{"compound": "Ag2GeTe2S", "space_group": "Cmc2_1, no. 36", "method": "MACE-MPA-0 (machine-learned potential)", "atomic volume [Å³ per atom]": 29.0}
{"compound": "SrCdO2", "space_group": "P4/mmm, no. 123", "method": "MS-PBEl", "formation enthalpy [eV per atom]": -1.67}
{"compound": "CdHgSeTe", "space_group": "R3m, no. 160", "system": "+3% biaxial strain in the (0001) plane", "method": "r2SCAN meta-GGA", "remark": "without LO-TO splitting", "top zone-centre optical mode [1/cm]": 163}
{"compound": "CaIn2SnO6", "space_group": "R3, no. 146", "system": "-0.75% biaxial strain in the (10-10) plane", "method": "DFT (PBEsol)", "atomic volume [Å³ per atom]": 12.9}
{"compound": "Li2HgSiS3Te", "space_group": "Cm, no. 8", "method": "DFT (PBEsol)", "lowest optical phonon frequency at Γ (imaginary shown as negative) [1/cm]": 35.14}
{"compound": "InGa2SbAs2", "space_group": "Cm, no. 8", "method": "DFT (PBEsol)", "remark": "without LO-TO splitting", "top zone-centre optical mode [1/cm]": 256}
{"compound": "ScNiSi", "space_group": "P-62m, no. 189", "method": "r2SCAN meta-GGA", "formation enthalpy [eV per atom]": -0.81}
{"compound": "NaBe4As3", "space_group": "R-3m, no. 166", "method": "DFT (PBEsol)", "elastic tensor component C13 [GPa]": 19.26, "elastic tensor component C33 [GPa]": 99.42, "elastic tensor component C44 [GPa]": 27.94, "Poisson's ratio (Voigt–Reuss–Hill average)": 0.222, "v_L (polycrystal) [km/s]": 5.591, "transverse acoustic velocity v_T in polycrystalline form [km/s]": 3.343}
{"compound": "Pb2MgS2Se", "space_group": "P-3m1", "method": "DFT (PBEsol)", "remark": "without LO-TO splitting", "top zone-centre optical mode [1/cm]": 245}
{"compound": "Hf2Mo3Pt", "space_group": "R-3m, no. 166", "method": "r2SCAN meta-GGA", "ρ [g cm⁻³]": 13.20, "mean NN distance [Å]": 2.758, "cell length a [Å]": 5.161, "c-axis lattice parameter [Å]": 13.75, "average nearest-neighbor distance at the 6-coordinate Mo site [Å]": 2.631}
{"compound": "K2VMnF6", "space_group": "Fm-3m, no. 225", "method": "LAK", "magnetic moment per atom [μB per atom]": 0.20}
{"compound": "Sr2Ca2SbBiO", "space_group": "I4mm, no. 107", "method": "DFT (PBEsol)", "remark": "doubtful: two programs disagree under PBEsol", "total (electronic + ionic) dielectric constant": 21.5}
{"compound": "TaSi2C3", "space_group": "P3m1", "method": "N12", "theoretical VBM–CBM gap [eV]": 0.00}
{"compound": "Ca2N2H", "space_group": "C2/c, no. 15", "method": "HSE06 hybrid DFT", "atomic volume [Å³ per atom]": 14.8}
{"compound": "CdTa2O6", "space_group": "C2/m, no. 12", "method": "PET-OMAD-S (machine-learned potential)", "bulk modulus B [GPa]": 114}
{"compound": "InGa2AlSb4", "space_group": "Cm", "method": "PET-OMAD-S (machine-learned potential)", "remark": "without LO-TO splitting", "top zone-centre optical mode [1/cm]": 306}